Simulation summary

| Crystal | Space group | Theory | Remark | top zone-centre optical mode [cm⁻¹] |
|---|---|---|---|---|
| cubic distrontium germanide | Fm-3m | DFT-PBEsol | without LO-TO splitting | 119 |